Computed values

WNi₂Pt₆ [C2/m] | DFT-r2SCAN | Drude plasma frequency 3.52 eV | √⟨v_F²⟩ 2.86 ×10⁵ m/s | λ × ρ0 12.7 ×10⁻¹⁶ Ω m² | smallest intraband plasma frequency 3.18 eV | highest plasma frequency ωp in any direction 3.74 eV | ρ0λ along the best axis 10.8 ×10⁻¹⁶ Ω m²
La₆Ge₂Se₃S [C2/m] | r2SCAN+rVV10 | Drude plasma frequency 3.26 eV | √⟨v_F²⟩ 5.97 ×10⁵ m/s | λ × ρ0 28.4 ×10⁻¹⁶ Ω m² | smallest intraband plasma frequency 3.19 eV | highest plasma frequency ωp in any direction 3.35 eV | ρ0λ along the best axis 27.2 ×10⁻¹⁶ Ω m²
Sr₂Rh₃ [Cmce] | DFT-r2SCAN | Drude plasma frequency 3.03 eV | √⟨v_F²⟩ 3.71 ×10⁵ m/s | λ × ρ0 22.6 ×10⁻¹⁶ Ω m² | smallest intraband plasma frequency 1.27 eV | highest plasma frequency ωp in any direction 4.36 eV | ρ0λ along the best axis 11.7 ×10⁻¹⁶ Ω m²
Ni₃Zn₂ [Fdd2] | DFT-r2SCAN | Drude plasma frequency 3.85 eV | √⟨v_F²⟩ 3.33 ×10⁵ m/s | λ × ρ0 12.0 ×10⁻¹⁶ Ω m² | smallest intraband plasma frequency 3.44 eV | highest plasma frequency ωp in any direction 4.38 eV | ρ0λ along the best axis 9.70 ×10⁻¹⁶ Ω m²
BaRh₂Sb [R3̄m] | r2SCAN+rVV10 | Drude plasma frequency 3.54 eV | √⟨v_F²⟩ 5.33 ×10⁵ m/s | λ × ρ0 22.2 ×10⁻¹⁶ Ω m² | smallest intraband plasma frequency 1.61 eV | highest plasma frequency ωp in any direction 4.19 eV | ρ0λ along the best axis 16.4 ×10⁻¹⁶ Ω m²
ScTa₂S₆ [C2/m] | r2SCAN+rVV10 | Drude plasma frequency 2.70 eV | √⟨v_F²⟩ 3.99 ×10⁵ m/s | λ × ρ0 29.2 ×10⁻¹⁶ Ω m² | smallest intraband plasma frequency 0.89 eV | highest plasma frequency ωp in any direction 4.13 eV | ρ0λ along the best axis 13.4 ×10⁻¹⁶ Ω m²
BaPt3P3 [Pm-3n] | DFT-r2SCAN | Drude plasma frequency 4.51 eV | √⟨v_F²⟩ 5.10 ×10⁵ m/s | λ × ρ0 13.4 ×10⁻¹⁶ Ω m²
Pt₃CuAl [Cmcm] | DFT-r2SCAN | Drude plasma frequency 5.77 eV | √⟨v_F²⟩ 6.85 ×10⁵ m/s | λ × ρ0 10.6 ×10⁻¹⁶ Ω m² | smallest intraband plasma frequency 5.24 eV | highest plasma frequency ωp in any direction 6.12 eV | ρ0λ along the best axis 9.67 ×10⁻¹⁶ Ω m²